Computed values

Q: What does r2SCAN+D3(BJ)+SOC give for Nb2Ru (Fmmm)?
A: The electronic density of states near the Fermi level (within about 0.4 eV) is 0.827 states/eV per atom.

Q: What does LDA (VWN) give for Y3PdAg2 (C2/m)?
A: The electronic density of states near the Fermi level (within about 0.4 eV) is 0.741 states/eV per atom.

Task: estimate the r²SCAN result for BaSrMg4Ag6 (P6/mmm) (under biaxial strain of +1.5% in the (10-10) plane).
Answer: electronic density of states near the Fermi level (within about 0.4 eV) 0.444 states/eV per atom and direction-averaged in-plane stress σip (positive for tension) 1.361 GPa

Q: What does PBEsol give for Sc3Co6CdIn2 (C2/m)?
A: The electronic density of states near the Fermi level (within about 0.4 eV) is 0.930 states/eV per atom, the Voigt–Reuss–Hill shear modulus is 64.04 GPa, the Young's modulus (Voigt–Reuss–Hill average) is 167.5 GPa, the highest Γ-point phonon frequency of the simulation cell is 267.5 cm⁻¹, the mixing energy relative to ScCo2In and ScCo2Cd in the P4/mmm structure is -3.766 meV atom⁻¹ and the Voigt-Reuss-Hill Poisson ratio ν_VRH is 0.307.

Q: What does r²SCAN give for Mg2ScWO6 (R3)?
A: The electronic density of states near the Fermi level (within about 0.4 eV) is 0.553 states/eV per atom.

Task: estimate the r2SCAN+D3(BJ) result for ZrMoS2SeTe (P1).
Answer: electronic density of states near the Fermi level (within about 0.4 eV) 0.539 states/eV per atom and mixing energy relative to Mo2S2SeTe and Zr2S2SeTe in the Cm structure 82.79 meV atom⁻¹

Q: What does HSE06 give for ScTiSi (P4/nmm)?
A: The electronic density of states near the Fermi level (within about 0.4 eV) is 0.580 states/eV per atom.

Q: What does WC give for Mg6Ga3Si2Ge (C2)?
A: The electronic density of states near the Fermi level (within about 0.4 eV) is 0.230 states/eV per atom.

Q: What does HSE06 give for In3Al4P4Bi3 (R3m)?
A: The electronic density of states near the Fermi level (within about 0.4 eV) is 0.201 states/eV per atom.

Q: What does HSE06 give for PtAu (P4/mmm) (3/3 SL)?
A: The electronic density of states near the Fermi level (within about 0.4 eV) is 0.650 states/eV per atom.

Q: What does mBEEF give for MgGe2 (R-3m)?
A: The electronic density of states near the Fermi level (within about 0.4 eV) is 0.241 states/eV per atom.

Q: What does HISS give for AlB2-type TaB2 (P6/mmm)?
A: The electronic density of states near the Fermi level (within about 0.4 eV) is 0.286 states/eV per atom.